DFT results

[r2SCAN+rVV10] Si24.2Mg13.6O62.1 glass (remark: a learned potential made the glass): mass density (ρ) = 2.579 g cm⁻³, E = 82.2 GPa, avg. CN of cations = 4.24, average bond length = 1.784 Å, ΔE_f = -2.97 eV atom⁻¹
[r2SCAN+rVV10] Hf34.9Al1.9Si1.9O30.6N30.6 glass (remark: a learned potential made the glass): mass density (ρ) = 9.588 g cm⁻³, E = 166 GPa, avg. CN of cations = 5.76, average bond length = 2.110 Å, ΔE_f = -2.63 eV atom⁻¹
[a learned potential] Mg23.7Al15.1Ta4.3O57 glass: mass density (ρ) = 3.794 g cm⁻³, total atomic number density = 85.56 atoms/nm³, cation coordination number (average) = 4.814
[r2SCAN+rVV10] amorphous B37Na25Si22Ge16 oxide (remark: a learned potential made the glass): mass density (ρ) = 2.599 g cm⁻³, E = 43.0 GPa, avg. CN of cations = 4.11, average bond length = 1.846 Å, ΔE_f = -2.42 eV atom⁻¹
[r2SCAN] non-crystalline nickel-platinum-boron (61 at.% Ni, 22 at.% Pt and 17 at.% B) (remark: a learned potential made the glass): mass density (ρ) = 12.16 g cm⁻³, average atomic coordination = 11.7, average bond length = 2.467 Å
[r2SCAN+rVV10] Zn18.5W7.4Si6.7Ge4.4O63 glass (remark: a learned potential made the glass): mass density (ρ) = 5.072 g cm⁻³, E = 64.8 GPa, avg. CN of cations = 4.38, average bond length = 1.863 Å, ΔE_f = -2.08 eV atom⁻¹
[r2SCAN+rVV10] Nb14.3Ta14.3O71.4 glass (remark: a learned potential made the glass): mass density (ρ) = 5.816 g cm⁻³, E = 83.5 GPa, avg. CN of cations = 5.69, average bond length = 1.958 Å, ΔE_f = -2.93 eV atom⁻¹
[r2SCAN+rVV10] germanium-tellurium-sulfur glass (27 at.% Ge, 28 at.% Te and 45 at.% S) (remark: a learned potential made the glass): mass density (ρ) = 3.790 g cm⁻³, E = 17.8 GPa, average atomic coordination = 2.55, average bond length = 2.373 Å, ΔE_f = -0.172 eV atom⁻¹
[r2SCAN+rVV10] amorphous Ge11Sb11Se39Te39 (remark: a learned potential made the glass): mass density (ρ) = 5.169 g cm⁻³, E = 18.4 GPa, average atomic coordination = 2.43, average bond length = 2.613 Å, ΔE_f = -0.0529 eV atom⁻¹
[r2SCAN+rVV10] arsenic-antimony-selenium glass (27 at.% As, 20 at.% Sb and 53 at.% Se) (remark: a learned potential made the glass): mass density (ρ) = 4.854 g cm⁻³, E = 17.2 GPa, average atomic coordination = 2.51, average bond length = 2.540 Å, ΔE_f = -0.0905 eV atom⁻¹
[r2SCAN+rVV10] Zn30.9Ga9.2In6O53.8 glass (remark: a learned potential made the glass): mass density (ρ) = 5.701 g cm⁻³, E = 97.2 GPa, avg. CN of cations = 4.40, average bond length = 1.993 Å, ΔE_f = -1.69 eV atom⁻¹
[r2SCAN] non-crystalline calcium-magnesium (55 at.% Ca and 45 at.% Mg) (remark: a learned potential made the glass): mass density (ρ) = 1.631 g cm⁻³, average atomic coordination = 12.3, average bond length = 3.612 Å, ΔE_f = 0.00400 eV atom⁻¹
[r2SCAN+rVV10] Ta15.9Ti9.5La6.3O68.3 glass (remark: a learned potential made the glass): mass density (ρ) = 6.675 g cm⁻³, E = 101 GPa, avg. CN of cations = 6.13, average bond length = 2.108 Å, ΔE_f = -3.28 eV atom⁻¹
[a learned potential] gallium-germanium-arsenic-sulfur glass (14 at.% Ga, 32 at.% Ge, 14 at.% As and 40 at.% S): mass density (ρ) = 3.892 g cm⁻³, total atomic number density = 41.61 atoms/nm³, average coordination number Z = 3.171
[a learned potential] germanium-arsenic-sulfur glass (30 at.% Ge, 27 at.% As and 43 at.% S): mass density (ρ) = 3.546 g cm⁻³, total atomic number density = 38.27 atoms/nm³, average coordination number Z = 2.85
[r2SCAN+rVV10] amorphous Si50B45K5 oxide (remark: a learned potential made the glass): mass density (ρ) = 2.081 g cm⁻³, E = 37.6 GPa, avg. CN of cations = 3.72, average bond length = 1.661 Å, ΔE_f = -2.77 eV atom⁻¹
[r2SCAN+rVV10] germanium-tellurium-sulfur glass (8 at.% Ge, 60 at.% Te and 32 at.% S) (remark: a learned potential made the glass): mass density (ρ) = 4.717 g cm⁻³, E = 17.6 GPa, average atomic coordination = 2.27, average bond length = 2.558 Å, ΔE_f = 0.0334 eV atom⁻¹
[r2SCAN+rVV10] Si19.1K11.5P5.3Ge2.3O61.8 glass (remark: a learned potential made the glass): mass density (ρ) = 2.385 g cm⁻³, E = 34.8 GPa, avg. CN of cations = 4.86, average bond length = 2.146 Å, ΔE_f = -2.67 eV atom⁻¹
[r2SCAN+rVV10] Si33.6Al1.8O54.3N10.3 glass (remark: a learned potential made the glass): mass density (ρ) = 2.308 g cm⁻³, E = 80.4 GPa, avg. CN of cations = 3.96, average bond length = 1.651 Å, ΔE_f = -2.58 eV atom⁻¹
[a learned potential] Si22.6Al15.4O49.6N12.4 glass: mass density (ρ) = 2.644 g cm⁻³, total atomic number density = 78.92 atoms/nm³, cation coordination number (average) = 4.097
[r2SCAN+rVV10] Zr17.8Bi13.1Ti4.6O64.5 glass (remark: a learned potential made the glass): mass density (ρ) = 6.534 g cm⁻³, E = 87.5 GPa, avg. CN of cations = 5.84, average bond length = 2.161 Å, ΔE_f = -2.82 eV atom⁻¹
[r2SCAN+rVV10] gallium-silicon-arsenic-selenium glass (9 at.% Ga, 36 at.% Si, 22 at.% As and 33 at.% Se) (remark: a learned potential made the glass): mass density (ρ) = 3.818 g cm⁻³, E = 38.3 GPa, average atomic coordination = 3.17, average bond length = 2.380 Å, ΔE_f = -0.169 eV atom⁻¹
[r2SCAN+rVV10] Y14.5Si12.9Al11.8O51.7N9.1 glass (remark: a learned potential made the glass): mass density (ρ) = 3.854 g cm⁻³, E = 117 GPa, avg. CN of cations = 5.02, average bond length = 2.024 Å, ΔE_f = -3.09 eV atom⁻¹
[r2SCAN+rVV10] antimony-tellurium-selenium glass (28 at.% Sb, 14 at.% Te and 58 at.% Se) (remark: a learned potential made the glass): mass density (ρ) = 5.216 g cm⁻³, E = 17.9 GPa, average bond length = 2.644 Å, ΔE_f = -0.0971 eV atom⁻¹
[r2SCAN+rVV10] arsenic-selenium-sulfur glass (33 at.% As, 28 at.% Se and 39 at.% S) (remark: a learned potential made the glass): mass density (ρ) = 3.519 g cm⁻³, E = 13.1 GPa, average atomic coordination = 2.33, average bond length = 2.318 Å, ΔE_f = -0.0291 eV atom⁻¹
[r2SCAN+rVV10] Hf26.1Lu12.8O40.3N20.8 glass (remark: a learned potential made the glass): mass density (ρ) = 9.833 g cm⁻³, E = 146 GPa, avg. CN of cations = 5.91, average bond length = 2.169 Å, ΔE_f = -3.02 eV atom⁻¹
[r2SCAN+rVV10] Hf14.4Ti12La6.2Si1.7O65.6 glass (remark: a learned potential made the glass): mass density (ρ) = 6.677 g cm⁻³, E = 111 GPa, avg. CN of cations = 6.16, average bond length = 2.132 Å, ΔE_f = -3.57 eV atom⁻¹
[r2SCAN+rVV10] Ti17.9La14.7Hf3.2O64.2 glass (remark: a learned potential made the glass): mass density (ρ) = 5.483 g cm⁻³, E = 96.7 GPa, avg. CN of cations = 6.32, average bond length = 2.223 Å, ΔE_f = -3.59 eV atom⁻¹
[r2SCAN+rVV10] La18.5Zr11.5Hf7O59.9N3.2 glass (remark: a learned potential made the glass): mass density (ρ) = 6.558 g cm⁻³, E = 95.1 GPa, avg. CN of cations = 6.50, average bond length = 2.316 Å, ΔE_f = -3.61 eV atom⁻¹
[r2SCAN+rVV10] Si26.1Ca11.4Mg3.3O43.8N15.4 glass (remark: a learned potential made the glass): mass density (ρ) = 2.764 g cm⁻³, E = 97.6 GPa, avg. CN of cations = 4.62, average bond length = 1.976 Å, ΔE_f = -2.58 eV atom⁻¹
[r2SCAN+rVV10] germanium-silicon-tellurium-sulfur glass (8 at.% Ge, 14 at.% Si, 42 at.% Te and 36 at.% S) (remark: a learned potential made the glass): mass density (ρ) = 3.894 g cm⁻³, E = 16.0 GPa, average atomic coordination = 2.49, average bond length = 2.409 Å, ΔE_f = -0.249 eV atom⁻¹
[r2SCAN+rVV10] amorphous Si92Ge8 oxide (remark: a learned potential made the glass): mass density (ρ) = 2.351 g cm⁻³, E = 72.2 GPa, avg. CN of cations = 4.01, average bond length = 1.631 Å, ΔE_f = -2.86 eV atom⁻¹